[DFT (r2SCAN)] Hf2Mo3N6 (P63/mcm): incompressibility = 274 GPa
[DFT (r2SCAN)] MnRh2GaAl3 (R3m): average volume per atom = 14.8 Å^3/atom